Calculated properties

According to r2SCAN, triclinic C18H10F2N2O4 (P-1) (remark: doubtful: it includes the strain energy of another functional's geometry) has a formation energy of -0.31 eV/atom.

According to r2SCAN, tetragonal IrCoAl2 (P4/mmm) has a formation energy of -0.83 eV/atom.

According to N12, monoclinic C2H8AtN (C2/m) (remark: doubtful: it includes the strain energy of another functional's geometry) has a formation energy of -0.27 eV/atom.

At the AM05 level, Ca5MgTe5S (Cm) (remark: doubtful: it includes the strain energy of another functional's geometry) shows a formation energy of -1.59 eV/atom.

According to SCAN+rVV10, rhombohedral Ca4NiS6 (R-3c) has a formation energy of -1.78 eV/atom.

At the r2SCAN+rVV10 level, monoclinic Bi2SnGeSb2Te8 (Pm) shows a formation energy of -0.18 eV/atom.

At the SevenNet-0 (machine-learned potential) level, trigonal LaYCu2Si2 (P-3m1) shows a formation energy of -0.67 eV/atom.

According to PBEsol, orthorhombic Ru4Ni5Pt (Amm2) has a formation energy of 0.10 eV/atom.

At the BEEF-vdW level, Co2NiAg (P21/m) (remark: doubtful: it includes the strain energy of another functional's geometry) shows a formation energy of 0.32 eV/atom.

According to r2SCAN+D3(BJ), triclinic C10H8N2O2Te (P-1) (remark: doubtful: it relaxed to a cell whose proportions differ from the given one's by over 8%) has a formation energy of -0.07 eV/atom.

According to r2SCAN+rVV10, orthorhombic Zr3TiNb2Ge4 (Amm2) has a formation energy of -0.81 eV/atom.

According to BEEF-vdW, cubic Ni2CoSn (F-43m) has a formation energy of -0.02 eV/atom.